Relaxed structures from a DFT study of these cases:
- an S vacancy with added H near the interface of amorphous HfO2 on monolayer MoS2
- an S vacancy near the interface of amorphous HfO2 on monolayer MoS2

They can include metastable forms and reference structures, such as a clean host or a free molecule. Learned potentials proposed many of the starting structures, and made any amorphous part.

A periodic cell (H9Hf46Mo16O96S31, net moment 1 μB), relaxed in r2SCAN+rVV10:
198
Lattice="12.6898 0 0 0 10.9897 0 0 0 19.6023" pbc="T T T"
S 1.321 1.418 1.5
S 4.496 1.413 1.467
S 7.691 1.42 1.465
S 2.943 4.155 1.548
S 6.061 4.155 1.508
S 9.29 4.16 1.528
S 12.458 4.165 1.535
S 1.361 6.91 1.533
S 7.665 6.916 1.511
S 10.869 6.906 1.505
S 2.936 9.671 1.499
S 6.088 9.677 1.523
S 9.276 9.691 1.527
S 12.47 9.675 1.509
S 10.87 1.433 1.557
S 4.487 6.93 1.565
Mo 2.915 0.551 3.012
Mo 6.1 0.567 3.005
Mo 7.67 3.245 3.047
Mo 10.878 8.746 3.047
Mo 9.252 0.525 3.077
Mo 12.454 0.5 3.094
Mo 1.355 3.236 3.095
Mo 4.516 3.173 3.055
Mo 10.867 3.264 3.107
Mo 2.937 5.985 3.11
Mo 6.087 5.991 3.079
Mo 9.26 6.005 3.061
Mo 12.458 6.002 3.082
Mo 1.361 8.752 3.071
Mo 4.511 8.778 3.09
Mo 7.669 8.754 3.062
S 1.386 1.413 4.631
S 7.609 1.451 4.629
S 6.078 4.103 4.614
S 9.245 4.179 4.626
S 12.463 4.184 4.648
S 4.527 6.929 4.644
S 7.673 6.925 4.62
S 10.843 6.919 4.602
S 9.271 9.643 4.578
S 12.465 9.637 4.609
S 2.951 9.745 4.619
S 6.078 9.754 4.619
S 10.831 1.415 4.658
S 2.979 4.087 4.655
S 1.359 6.919 4.652
H 8.981 10.149 6.649
H 11.293 7.34 6.899
H 4.966 1.365 7.1
H 9.028 3.429 7.144
O 2.526 1.96 7.274
H 6.305 5.445 7.335
O 11.909 10.638 7.306
O 12.088 2.563 7.384
O 12.121 7.448 7.389
O 9.143 10.785 7.36
Hf 10.746 1.177 7.506
O 6.713 6.3 7.543
O 1.622 4.721 7.628
O 3.671 6.57 7.613
O 5.381 3.827 7.791
O 8.942 2.86 7.931
O 1.835 9.656 7.927
O 4.252 9.79 7.876
O 5.252 1.115 7.992
Hf 2.881 0.354 8.333
Hf 3.634 4.686 8.265
O 11.025 4.95 8.348
Hf 1.074 2.837 8.36
Hf 12.579 9.21 8.424
O 7.556 8.944 8.471
Hf 0.113 5.773 8.57
Hf 3.247 8.138 8.638
Hf 6.754 2.691 8.679
Hf 5.984 10.135 8.803
O 1.31 7.437 9.077
O 7.426 0.665 9.211
O 1.02 1.046 9.281
Hf 7.208 6.985 9.27
O 10.43 0.724 9.417
O 9.14 6.44 9.414
O 10.685 8.851 9.421
Hf 9.083 10.062 9.391
O 2.981 3.197 9.589
Hf 9.628 4.413 9.621
O 7.473 4.478 9.561
O 5.303 8.052 9.555
O 0.593 4.22 9.931
O 3.709 5.554 10.137
O 3.151 0.163 10.308
O 12.167 6.53 10.428
O 0.456 9.655 10.354
O 5.937 2.554 10.468
O 11.103 3.194 10.603
O 5.745 10.559 10.713
O 3.061 8.27 10.765
O 8.428 8.533 10.846
O 8.513 2.639 10.917
Hf 10.203 7.353 10.959
O 6.503 6.223 11.121
Hf 1.132 0.497 11.21
Hf 0.879 7.882 11.186
Hf 10.275 1.561 11.297
Hf 4.617 6.951 11.318
O 8.828 10.937 11.288
Hf 7.044 1.05 11.402
Hf 2.908 4.006 11.435
O 10.246 5.341 11.402
Hf 6.821 4.159 11.576
Hf 12.188 4.674 11.655
O 1.5 5.477 11.949
Hf 4.023 10.175 11.851
O 1.772 2.292 12.079
O 11.645 8.249 12.127
O 12.015 0.743 12.168
O 4.863 4.266 12.265
O 5.243 8.607 12.472
O 2.071 10.254 12.493
Hf 8.245 9.296 12.758
O 4.576 0.645 12.982
O 6.858 2.438 13.006
O 8.191 4.675 13.023
O 9.278 7.396 12.989
O 1.512 7.897 13.043
O 3.755 6.562 13.15
O 7.119 10.88 13.163
O 9.789 1.706 13.271
O 12.311 3.578 13.368
O 9.947 9.838 13.497
O 12.196 6.152 13.649
O 2.767 4.038 13.665
Hf 1.782 6.084 14.002
Hf 11.165 0.367 14.131
Hf 1.326 2.597 14.144
Hf 11.056 7.947 14.067
O 6.019 5.964 14.181
Hf 8.532 3.022 14.287
Hf 5.039 7.772 14.338
Hf 5.894 0.891 14.446
Hf 8.056 6.292 14.393
O 7.191 8.321 14.39
Hf 1.597 9.459 14.394
Hf 4.628 4.487 14.451
O 12.247 9.606 14.535
O 1.716 0.547 14.661
O 3.554 9.106 14.827
O 4.774 2.505 15.11
O 9.999 6.173 15.129
Hf 11.566 4.785 15.18
O 12.441 1.76 15.333
O 0.936 4.57 15.325
O 10.186 3.271 15.449
O 1.348 7.542 15.384
O 7.515 1.788 15.522
O 7.807 4.535 15.5
O 3.421 5.83 15.479
O 5.702 10.293 15.637
O 10.173 0.542 15.796
O 9.935 8.713 15.862
O 2.258 2.602 16.101
O 11.985 6.554 16.416
O 5.243 7.801 16.36
O 7.855 6.933 16.464
O 5.287 4.511 16.574
Hf 7.081 8.893 16.603
O 1.635 9.681 16.638
Hf 1.277 0.725 16.712
Hf 3.894 9.52 16.846
Hf 11.223 2.09 17.034
Hf 4.23 2.467 17.086
Hf 10.168 7.12 17.111
O 8.078 10.535 17.126
O 11.828 4.09 17.154
O 3.341 0.535 17.278
Hf 1.223 3.992 17.297
Hf 7.205 5.073 17.328
Hf 0.819 7.737 17.259
O 12.07 0.124 17.386
Hf 10.255 10.192 17.352
Hf 7.745 1.552 17.504
Hf 3.801 5.998 17.454
O 1.622 5.932 17.847
O 3.057 7.921 17.787
O 5.799 1.574 17.884
O 11.595 8.475 17.928
O 0.536 2.215 17.997
O 3.248 4.006 18.034
O 7.843 3.435 18.114
O 5.646 9.45 18.123
O 9.749 1.262 18.179
O 9.163 5.666 18.217
O 8.932 8.522 18.233
O 5.672 6.073 18.498
H 5.831 10.293 18.563
H 9.532 4.91 18.691
H 5.825 6.761 19.157
H 8.809 8.381 19.179

A periodic cell (H9Hf46Mo16O96S31, charge -1, net moment 2 μB), relaxed in r2SCAN+rVV10:
198
Lattice="12.6898 0 0 0 10.9897 0 0 0 19.6023" pbc="T T T"
S 4.401 1.505 1.415
S 2.829 9.736 1.435
S 1.209 1.505 1.485
S 7.595 1.506 1.458
S 6.011 4.24 1.456
S 9.192 4.24 1.528
S 12.331 4.248 1.513
S 2.795 4.252 1.474
S 1.235 6.998 1.48
S 4.391 6.997 1.494
S 7.583 6.998 1.48
S 10.757 6.991 1.489
S 5.994 9.754 1.483
S 9.172 9.785 1.508
S 12.35 9.771 1.483
S 10.761 1.524 1.558
Mo 2.842 0.587 2.954
Mo 5.974 0.611 2.972
Mo 4.407 3.316 2.957
Mo 7.571 3.328 3.038
Mo 2.824 6.071 3.04
Mo 5.991 6.069 3.025
Mo 1.256 8.834 3.022
Mo 4.406 8.84 3.026
Mo 7.563 8.832 3.03
Mo 10.77 8.832 3.027
Mo 9.145 0.608 3.071
Mo 12.344 0.58 3.079
Mo 1.241 3.339 3.055
Mo 10.763 3.353 3.108
Mo 9.159 6.088 3.052
Mo 12.349 6.09 3.054
S 1.317 1.489 4.562
S 7.476 1.515 4.608
S 2.884 4.193 4.591
S 5.951 4.194 4.57
S 9.136 4.264 4.625
S 12.369 4.277 4.63
S 1.267 7.006 4.6
S 4.417 6.999 4.578
S 7.554 7.005 4.59
S 10.746 7.008 4.589
S 9.153 9.72 4.556
S 12.369 9.713 4.577
S 2.865 9.805 4.575
S 5.952 9.811 4.585
S 10.729 1.496 4.662
H 2.307 2.002 6.294
H 8.988 10.129 6.646
H 11.416 7.448 6.769
H 9.001 3.389 7.13
O 2.553 2.115 7.233
O 12.19 7.519 7.349
O 11.948 10.694 7.295
O 12.099 2.565 7.429
H 6.312 5.417 7.36
O 9.19 10.742 7.367
Hf 10.725 1.198 7.493
O 6.709 6.277 7.569
O 3.648 6.59 7.648
O 1.583 4.724 7.654
O 5.335 3.838 7.809
O 8.962 2.813 7.917
O 4.312 9.786 7.876
O 1.933 9.78 8.003
O 5.17 1.067 8.284
Hf 3.607 4.702 8.258
Hf 3.14 0.47 8.393
O 11.05 4.97 8.363
Hf 12.669 9.289 8.399
Hf 0.986 2.9 8.515
Hf 0.104 5.849 8.549
O 7.586 8.949 8.491
Hf 6.62 2.575 8.655
Hf 3.27 8.191 8.651
Hf 6.012 10.184 8.861
O 1.313 7.506 9.073
O 7.513 0.649 9.245
O 1.131 1.082 9.299
Hf 7.224 7.011 9.26
O 10.466 0.726 9.415
O 9.138 6.404 9.427
O 10.741 8.835 9.415
Hf 9.132 10.043 9.393
O 2.981 3.139 9.57
O 7.497 4.378 9.564
Hf 9.63 4.375 9.614
O 5.316 8.05 9.579
O 0.599 4.273 9.953
O 3.721 5.5 10.156
O 3.219 0.135 10.349
O 12.21 6.538 10.445
O 0.461 9.694 10.36
O 5.979 2.51 10.524
O 11.16 3.176 10.594
O 3.08 8.251 10.774
O 5.822 10.538 10.796
Hf 10.235 7.336 10.945
O 8.471 8.516 10.854
O 8.589 2.629 11.005
O 6.527 6.194 11.098
Hf 1.194 0.478 11.215
Hf 0.891 7.926 11.184
Hf 10.338 1.542 11.31
Hf 4.643 6.926 11.299
O 8.905 10.909 11.31
Hf 7.136 1.04 11.433
O 10.272 5.323 11.389
Hf 2.97 3.962 11.457
Hf 6.875 4.134 11.564
Hf 12.208 4.678 11.688
Hf 4.085 10.141 11.898
O 1.542 5.395 11.982
O 1.824 2.266 12.089
O 11.665 8.247 12.134
O 12.078 0.731 12.188
O 4.909 4.225 12.274
O 5.283 8.557 12.484
O 2.102 10.202 12.49
Hf 8.287 9.267 12.768
O 6.892 2.408 13.043
O 8.238 4.646 13.031
O 9.314 7.366 12.992
O 1.53 7.853 13.04
O 4.576 0.587 13.072
O 3.782 6.526 13.132
O 7.171 10.856 13.189
O 9.842 1.668 13.293
O 12.339 3.54 13.375
O 9.983 9.804 13.523
O 12.213 6.111 13.626
O 2.827 3.988 13.681
Hf 1.835 6.047 13.999
Hf 11.211 0.333 14.142
Hf 1.361 2.565 14.149
Hf 11.088 7.916 14.074
O 6.063 5.918 14.169
Hf 8.573 2.988 14.297
Hf 5.067 7.708 14.34
Hf 8.096 6.257 14.395
O 7.224 8.283 14.393
Hf 1.637 9.418 14.396
Hf 5.949 0.857 14.478
Hf 4.686 4.435 14.459
O 12.288 9.564 14.545
O 1.742 0.511 14.656
O 3.601 9.075 14.819
O 4.825 2.468 15.136
O 10.037 6.138 15.133
Hf 11.605 4.753 15.181
O 12.48 1.732 15.342
O 0.98 4.541 15.319
O 1.399 7.505 15.382
O 10.229 3.243 15.462
O 7.844 4.502 15.504
O 3.487 5.812 15.465
O 7.571 1.756 15.553
O 5.747 10.264 15.671
O 10.224 0.506 15.808
O 9.972 8.677 15.871
O 2.295 2.566 16.1
O 12.03 6.533 16.397
O 5.283 7.761 16.35
O 7.898 6.896 16.468
O 5.333 4.485 16.577
Hf 7.128 8.852 16.609
O 1.68 9.649 16.631
Hf 1.316 0.692 16.712
Hf 3.946 9.49 16.844
Hf 11.264 2.061 17.043
Hf 4.269 2.43 17.104
Hf 10.215 7.087 17.117
O 8.124 10.495 17.132
O 11.874 4.066 17.154
O 3.381 0.5 17.276
Hf 1.267 3.962 17.296
Hf 7.251 5.039 17.337
Hf 0.867 7.707 17.259
O 12.117 0.09 17.391
Hf 10.3 10.16 17.366
Hf 7.783 1.51 17.539
Hf 3.852 5.973 17.452
O 1.667 5.902 17.833
O 3.098 7.892 17.773
O 5.837 1.552 17.895
O 11.646 8.44 17.926
O 0.575 2.187 17.991
O 3.291 3.982 18.023
O 7.903 3.4 18.107
O 5.695 9.355 18.127
O 9.797 1.218 18.186
O 9.206 5.636 18.216
O 8.987 8.487 18.243
O 5.716 6.053 18.485
H 9.563 4.902 18.733
H 5.887 10.119 18.689
H 5.866 6.702 19.185
H 8.855 8.335 19.186

A periodic cell (H9Hf46Mo16O96S31, charge -1, net moment 2 μB), relaxed in r2SCAN+rVV10:
198
Lattice="12.6898 0 0 0 10.9897 0 0 0 19.6023" pbc="T T T"
S 1.301 1.46 1.519
S 4.475 1.458 1.466
S 7.667 1.46 1.48
S 2.881 4.199 1.526
S 6.085 4.199 1.486
S 9.277 4.194 1.54
S 12.431 4.197 1.548
S 1.327 6.948 1.524
S 10.848 6.943 1.509
S 4.465 6.955 1.543
S 7.66 6.953 1.503
S 2.912 9.696 1.486
S 6.07 9.705 1.515
S 9.258 9.733 1.527
S 12.447 9.72 1.514
S 10.849 1.475 1.574
Mo 2.914 0.547 3.011
Mo 6.058 0.562 3.007
Mo 4.498 3.27 3.005
Mo 10.857 8.784 3.049
Mo 12.435 0.537 3.103
Mo 9.227 0.56 3.084
Mo 1.327 3.277 3.106
Mo 7.656 3.286 3.056
Mo 10.846 3.307 3.124
Mo 2.907 6.018 3.09
Mo 6.076 6.025 3.059
Mo 9.243 6.042 3.067
Mo 12.435 6.04 3.086
Mo 1.342 8.784 3.066
Mo 4.49 8.797 3.073
Mo 7.648 8.786 3.057
S 1.385 1.435 4.627
S 7.567 1.475 4.629
S 2.97 4.133 4.645
S 6.05 4.152 4.605
S 9.222 4.219 4.64
S 1.344 6.954 4.645
S 4.505 6.951 4.619
S 7.647 6.96 4.614
S 10.824 6.961 4.608
S 9.243 9.676 4.576
S 12.45 9.67 4.607
S 2.945 9.757 4.623
S 6.044 9.766 4.625
S 10.805 1.449 4.675
S 12.444 4.226 4.661
H 8.976 10.151 6.634
H 11.376 7.344 6.805
H 5.01 1.312 7.068
H 9.017 3.42 7.13
O 2.533 1.964 7.288
H 6.314 5.453 7.283
O 11.92 10.643 7.323
O 12.083 2.563 7.412
O 12.146 7.445 7.386
O 9.151 10.764 7.364
Hf 10.744 1.175 7.482
O 6.716 6.293 7.548
O 1.621 4.714 7.637
O 3.679 6.559 7.619
O 5.385 3.814 7.8
O 8.939 2.862 7.928
O 1.843 9.649 7.938
O 4.258 9.779 7.884
O 5.259 1.097 7.981
Hf 2.893 0.35 8.328
Hf 3.636 4.673 8.252
Hf 1.077 2.83 8.367
O 11.032 4.944 8.357
Hf 12.587 9.206 8.421
O 7.564 8.93 8.477
Hf 0.117 5.77 8.566
Hf 3.253 8.128 8.639
Hf 6.759 2.683 8.671
Hf 5.994 10.125 8.798
O 1.319 7.425 9.088
O 7.431 0.656 9.21
O 1.031 1.038 9.286
Hf 7.212 6.972 9.268
O 10.42 0.727 9.406
O 9.144 6.429 9.418
O 10.695 8.845 9.427
Hf 9.092 10.054 9.385
O 2.99 3.192 9.594
Hf 9.632 4.403 9.619
O 7.478 4.467 9.565
O 5.31 8.038 9.557
O 0.604 4.215 9.942
O 3.711 5.548 10.133
O 3.162 0.158 10.306
O 12.17 6.523 10.428
O 0.463 9.647 10.357
O 5.945 2.54 10.466
O 11.109 3.188 10.605
O 5.755 10.547 10.711
O 3.07 8.265 10.768
O 8.435 8.523 10.85
O 8.519 2.628 10.919
Hf 10.208 7.345 10.959
O 6.51 6.212 11.123
Hf 1.142 0.488 11.21
Hf 0.885 7.873 11.187
Hf 10.281 1.55 11.289
Hf 4.623 6.939 11.314
O 8.833 10.926 11.287
Hf 7.051 1.039 11.4
Hf 2.907 4.005 11.431
O 10.25 5.333 11.403
Hf 6.826 4.146 11.575
Hf 12.192 4.669 11.654
Hf 4.032 10.163 11.846
O 1.502 5.479 11.952
O 1.778 2.284 12.081
O 11.651 8.239 12.13
O 12.021 0.735 12.162
O 4.865 4.256 12.261
O 5.25 8.597 12.471
O 2.082 10.247 12.494
Hf 8.25 9.286 12.759
O 4.587 0.629 12.984
O 6.863 2.427 13.007
O 8.198 4.662 13.022
O 9.285 7.386 12.992
O 1.519 7.893 13.045
O 3.759 6.552 13.146
O 7.127 10.87 13.165
O 9.794 1.696 13.267
O 12.319 3.574 13.368
O 9.953 9.829 13.496
O 2.77 4.035 13.664
O 12.202 6.147 13.654
Hf 1.786 6.079 14.005
Hf 11.17 0.361 14.129
Hf 1.33 2.592 14.144
Hf 11.06 7.94 14.072
O 6.026 5.953 14.171
Hf 8.536 3.009 14.291
Hf 5.043 7.759 14.336
Hf 4.633 4.48 14.45
Hf 8.062 6.28 14.392
O 7.196 8.308 14.389
Hf 1.604 9.453 14.396
Hf 5.902 0.879 14.452
O 12.254 9.6 14.53
O 1.721 0.541 14.658
O 3.561 9.097 14.828
O 4.776 2.495 15.103
O 10.006 6.163 15.131
Hf 11.571 4.777 15.184
O 12.445 1.754 15.328
O 0.942 4.565 15.328
O 10.193 3.262 15.444
O 1.348 7.537 15.386
O 7.522 1.775 15.528
O 7.811 4.526 15.496
O 3.43 5.83 15.475
O 5.707 10.284 15.645
O 10.181 0.531 15.792
O 9.944 8.699 15.86
O 2.259 2.596 16.098
O 11.991 6.543 16.423
O 5.249 7.788 16.35
O 7.863 6.918 16.461
O 5.294 4.504 16.56
Hf 7.089 8.874 16.613
O 1.643 9.676 16.636
Hf 1.284 0.719 16.711
Hf 3.906 9.515 16.848
Hf 11.227 2.079 17.035
Hf 4.234 2.463 17.083
Hf 10.175 7.112 17.118
O 8.086 10.521 17.109
O 11.832 4.08 17.152
O 3.348 0.528 17.268
Hf 1.228 3.985 17.301
Hf 7.216 5.059 17.332
Hf 0.827 7.731 17.266
O 12.078 0.113 17.374
Hf 10.262 10.184 17.356
Hf 7.744 1.531 17.519
Hf 3.81 5.993 17.456
O 1.629 5.925 17.841
O 3.06 7.914 17.774
O 5.801 1.582 17.875
O 11.6 8.47 17.924
O 0.538 2.205 17.989
O 3.254 4.004 18.021
O 7.876 3.419 18.088
O 5.656 9.398 18.124
O 9.759 1.235 18.174
O 9.164 5.662 18.219
O 8.935 8.516 18.231
O 5.681 6.054 18.485
H 9.522 4.937 18.747
H 5.845 10.155 18.694
H 5.813 6.648 19.236
H 8.809 8.382 19.179

A periodic cell (H9Hf46Mo16O96S31, charge -2, net moment 1 μB), relaxed in r2SCAN+rVV10:
198
Lattice="12.6898 0 0 0 10.9897 0 0 0 19.6023" pbc="T T T"
S 4.407 1.533 1.41
S 7.653 1.548 1.42
S 2.834 9.749 1.418
S 1.215 1.537 1.476
S 2.821 4.268 1.483
S 6.028 4.256 1.464
S 9.226 4.287 1.518
S 12.354 4.281 1.506
S 1.252 7.02 1.473
S 4.406 7.02 1.483
S 7.593 7.036 1.468
S 10.78 7.03 1.481
S 5.989 9.842 1.496
S 9.188 9.826 1.493
S 12.362 9.808 1.473
S 10.785 1.566 1.556
Mo 2.827 0.6 2.92
Mo 6.053 0.763 2.953
Mo 4.428 3.313 2.981
Mo 7.628 3.344 3.023
Mo 2.846 6.096 3.037
Mo 6.005 6.096 3.02
Mo 9.182 6.135 3.043
Mo 12.367 6.121 3.048
Mo 1.264 8.86 3.011
Mo 4.393 8.864 3.012
Mo 7.572 8.88 3.008
Mo 10.785 8.872 3.015
Mo 12.36 0.62 3.074
Mo 9.168 0.653 3.066
Mo 1.252 3.365 3.055
Mo 10.785 3.4 3.105
S 9.16 9.756 4.54
S 5.958 9.9 4.531
S 1.349 1.515 4.556
S 7.524 1.579 4.641
S 2.904 4.217 4.598
S 5.993 4.217 4.57
S 9.159 4.312 4.619
S 12.39 4.314 4.63
S 1.286 7.033 4.593
S 4.437 7.029 4.57
S 7.564 7.053 4.574
S 10.765 7.052 4.582
S 12.382 9.747 4.566
S 2.869 9.836 4.561
S 10.747 1.538 4.668
H 2.289 1.986 6.292
H 8.98 10.127 6.627
H 11.472 7.444 6.704
H 8.976 3.371 7.121
O 2.541 2.1 7.235
H 6.317 5.428 7.301
O 12.198 7.513 7.348
O 11.949 10.697 7.311
O 9.189 10.72 7.366
Hf 10.712 1.194 7.467
O 12.081 2.566 7.458
O 6.701 6.275 7.572
O 3.646 6.581 7.65
O 1.575 4.714 7.66
O 5.328 3.824 7.815
O 8.948 2.816 7.923
O 4.306 9.775 7.881
O 1.928 9.768 8.011
Hf 3.601 4.692 8.246
O 5.163 1.057 8.289
Hf 3.136 0.46 8.389
O 11.044 4.967 8.37
Hf 12.663 9.281 8.397
Hf 0.983 2.889 8.516
Hf 0.099 5.842 8.544
O 7.579 8.938 8.498
Hf 6.617 2.566 8.65
Hf 3.264 8.18 8.652
Hf 6.007 10.175 8.859
O 1.311 7.491 9.082
O 7.506 0.638 9.244
O 1.129 1.072 9.304
Hf 7.216 6.999 9.26
O 10.443 0.728 9.404
O 9.13 6.396 9.428
O 10.738 8.829 9.42
Hf 9.127 10.037 9.387
O 2.98 3.132 9.571
O 7.489 4.372 9.57
Hf 9.622 4.367 9.611
O 5.309 8.037 9.582
O 0.598 4.262 9.96
O 3.711 5.495 10.151
O 3.216 0.127 10.349
O 12.201 6.528 10.443
O 0.458 9.682 10.363
O 5.976 2.498 10.525
O 11.15 3.171 10.596
O 3.075 8.244 10.777
O 5.819 10.527 10.796
Hf 10.228 7.329 10.945
O 8.466 8.507 10.858
O 8.579 2.618 11.005
O 6.521 6.184 11.102
Hf 1.191 0.467 11.216
Hf 0.885 7.912 11.186
Hf 10.33 1.532 11.302
Hf 4.636 6.913 11.3
O 8.896 10.899 11.311
Hf 7.129 1.029 11.437
O 10.264 5.316 11.39
Hf 2.957 3.959 11.45
Hf 6.868 4.122 11.566
Hf 12.199 4.672 11.685
Hf 4.081 10.13 11.897
O 1.532 5.398 11.982
O 1.819 2.257 12.089
O 11.66 8.235 12.135
O 12.071 0.722 12.181
O 4.897 4.215 12.268
O 5.277 8.547 12.483
O 2.101 10.196 12.494
Hf 8.279 9.255 12.772
O 6.883 2.396 13.048
O 8.233 4.63 13.032
O 9.309 7.356 12.995
O 1.525 7.849 13.044
O 4.579 0.566 13.081
O 3.772 6.518 13.129
O 7.167 10.846 13.198
O 9.834 1.658 13.289
O 12.334 3.535 13.372
O 9.978 9.794 13.521
O 12.207 6.104 13.629
O 2.816 3.983 13.678
Hf 1.827 6.041 14.002
Hf 11.206 0.325 14.138
Hf 1.353 2.558 14.15
Hf 11.082 7.907 14.079
O 6.055 5.904 14.158
Hf 8.562 2.971 14.306
Hf 5.059 7.696 14.341
Hf 8.088 6.245 14.394
O 7.215 8.268 14.392
Hf 1.636 9.411 14.402
Hf 5.946 0.841 14.494
Hf 4.677 4.424 14.458
O 12.285 9.556 14.539
O 1.735 0.504 14.656
O 3.599 9.07 14.829
O 4.814 2.455 15.13
O 10.03 6.124 15.134
Hf 11.597 4.743 15.182
O 12.471 1.727 15.336
O 0.972 4.535 15.32
O 1.392 7.499 15.385
O 10.223 3.232 15.457
O 7.833 4.491 15.5
O 3.48 5.804 15.461
O 7.565 1.741 15.566
O 5.74 10.253 15.699
O 10.222 0.495 15.802
O 9.97 8.661 15.867
O 2.283 2.562 16.098
O 5.274 7.739 16.341
O 12.023 6.526 16.396
O 7.893 6.878 16.464
O 5.327 4.475 16.563
Hf 7.123 8.829 16.639
O 1.676 9.642 16.634
Hf 1.31 0.686 16.712
Hf 3.95 9.485 16.861
Hf 11.254 2.05 17.043
Hf 4.258 2.43 17.104
Hf 10.208 7.077 17.121
O 8.127 10.481 17.106
O 11.863 4.059 17.15
O 3.374 0.495 17.271
Hf 1.257 3.957 17.3
Hf 7.251 5.021 17.341
Hf 0.861 7.702 17.266
O 12.114 0.079 17.379
Hf 10.294 10.151 17.369
Hf 3.849 5.969 17.453
Hf 7.766 1.482 17.567
O 1.657 5.897 17.826
O 3.089 7.883 17.767
O 5.823 1.574 17.892
O 11.633 8.433 17.923
O 0.561 2.178 17.983
O 3.28 3.983 18.012
O 7.932 3.38 18.075
O 5.695 9.284 18.142
O 9.797 1.188 18.182
O 9.194 5.633 18.219
O 8.965 8.478 18.236
O 5.713 6.026 18.477
H 9.54 4.935 18.792
H 5.867 9.812 18.941
H 8.832 8.323 19.181
H 5.845 6.589 19.253
